compound & symmetry & method & result \\
\hline
ZnFeNpO₆ & P-31c & HSE06 & theoretical smallest direct band-gap energy Eg,dir 2.54 eV; theoretical band gap including spin-orbit coupling 2.38 eV \\
Tl₂Sr₃Cl₈ & C2/m & HSE06 & theoretical smallest direct band-gap energy Eg,dir 5.52 eV; theoretical band gap including spin-orbit coupling 5.05 eV; theoretical direct band gap with SOC 5.22 eV \\
PbGd₂F₈ & C2/m & r²SCAN & theoretical smallest direct band-gap energy Eg,dir 6.26 eV; theoretical band gap including spin-orbit coupling 5.46 eV \\
Sr₃Fe₂WO₉ & C2/m & HSE06 & theoretical smallest direct band-gap energy Eg,dir 2.80 eV; theoretical band gap including spin-orbit coupling 2.78 eV \\
Na₃SnCl₆ & R3 & HSE06 & theoretical smallest direct band-gap energy Eg,dir 1.05 eV; theoretical band gap including spin-orbit coupling 0.97 eV \\
K₂SeBr₄ & I4/mmm & HSE06 & theoretical smallest direct band-gap energy Eg,dir 2.87 eV; theoretical band gap including spin-orbit coupling 2.77 eV \\
MnV₂SbO₈ & Cmmm & HSE06 & theoretical smallest direct band-gap energy Eg,dir 2.12 eV; theoretical band gap including spin-orbit coupling 1.87 eV \\
manganese titanate-I & - & GW (G₀W₀@r2SCAN) & theoretical smallest direct band-gap energy Eg,dir 3.37 eV; theoretical band gap including spin-orbit coupling 3.33 eV; Z_VBM 0.69; QP weight at the CBM 0.70 \\
Cs₃K₂AgCl₆ & C2/m & r2SCAN+rVV10 & theoretical smallest direct band-gap energy Eg,dir 3.71 eV \\
Ba₃Sr₃As₂P₄ & P-62m & r2SCAN+rVV10 & theoretical smallest direct band-gap energy Eg,dir 1.15 eV \\
MgMn₂(PO₄)₂ & P1 & HSE06 & theoretical smallest direct band-gap energy Eg,dir 4.94 eV \\
C24H32N2O4 & P-1 & HSE06 & theoretical smallest direct band-gap energy Eg,dir 1.88 eV; theoretical band gap including spin-orbit coupling 1.81 eV \\
TlCa₂AcTe₄ & P2/m & r2SCAN+rVV10 & theoretical smallest direct band-gap energy Eg,dir 1.38 eV; theoretical band gap including spin-orbit coupling 0.76 eV \\
C₁₅H₁₇N₅O₂ & P-1 & HSE06 & theoretical smallest direct band-gap energy Eg,dir 4.64 eV; theoretical band gap including spin-orbit coupling 4.64 eV \\
AgAu2F8 & P21/c & HSE06 & theoretical smallest direct band-gap energy Eg,dir 2.27 eV; theoretical band gap including spin-orbit coupling 2.16 eV \\
KNiPaS₄ & P-1 & r²SCAN & theoretical smallest direct band-gap energy Eg,dir 0.85 eV; theoretical band gap including spin-orbit coupling 0.85 eV \\
C₈H₈O₃ & Cc & HSE06 & theoretical smallest direct band-gap energy Eg,dir 4.20 eV; theoretical band gap including spin-orbit coupling 4.20 eV \\
cesium zinc borate fluoride (CsZn₂(BO₃)F₂) & R32 & HSE06 & theoretical smallest direct band-gap energy Eg,dir 5.99 eV; theoretical band gap including spin-orbit coupling 5.48 eV \\
CsTlTcF₆ & P4₂nm & HSE06 & theoretical smallest direct band-gap energy Eg,dir 5.31 eV \\
aluminum monosulfide (AlS) & C2/m & HSE06 & theoretical smallest direct band-gap energy Eg,dir 3.40 eV; theoretical band gap including spin-orbit coupling 2.53 eV \\
C₃₂H₂₂Cl₂N₂O₄Pd & P-1 & HSE06 & theoretical smallest direct band-gap energy Eg,dir 2.96 eV; theoretical band gap including spin-orbit coupling 2.85 eV \\
NaAlH₃ & Imm2 & HSE06 & theoretical smallest direct band-gap energy Eg,dir 3.85 eV; theoretical band gap including spin-orbit coupling 3.17 eV \\
K₄Mn₃F₁₀ & I4/mmm & r2SCAN+U & theoretical smallest direct band-gap energy Eg,dir 4.04 eV \\
K₆ICl₅ & C2/m & HSE06 & theoretical smallest direct band-gap energy Eg,dir 5.67 eV; theoretical band gap including spin-orbit coupling 5.42 eV; theoretical direct band gap with SOC 5.42 eV \\